Simulation summary

W2TiMoSe8 [Pmm2], -1% biaxial strain in the (010) plane
functional: PBE
D(E) averaged from about 0.4 eV below to about 0.4 eV above EF: 0.295 states/eV per atom

BaGdSi4 (barium gadolinium silicide) [Immm], +1% (010) biaxial strain
functional: PBEsol
net magnetic moment μ: 1.1 Bohr magnetons per atom

Ba2YGaS5 (barium yttrium gallium sulfide) [Cmc2_1]
functional: PBE
calculated min. direct gap: 1.652 eV

CuPt-ordered In2PAs, +1% [0001] uniaxial strain
functional: r2SCAN
remark: without LO-TO splitting
highest phonon wavenumber at q = 0 (without LO–TO splitting): 300 cm⁻¹

intermetallic WMoCo6 [P-6m2]
functional: r²SCAN+rVV10
net magnetic moment μ: 0.4 Bohr magnetons per atom

Co3InN (cobalt indium nitride) [Pm-3m], -1% [111] uniaxial strain
functional: RPBE
net magnetic moment μ: 0.6 Bohr magnetons per atom

intermetallic CaCu5 [P6/mmm], +1% (0001) biaxial strain
functional: PET-OMAD-S (machine-learned potential)
strain energy per atom: 1.355 meV/atom
mean in-plane stress (negative in compression): 1.496 GPa

Pb2TiSnO6 [P4/mmm]
functional: PBEsol
remark: without LO-TO splitting
highest phonon wavenumber at q = 0 (without LO–TO splitting): 773 cm⁻¹